LDA run on Au5Zn in #12, (10-1) surface finished: work function = 5.33 eV
HSE06 run on K2Na2TlHg2VS8 in #3 finished: calculated band gap = 2.28 eV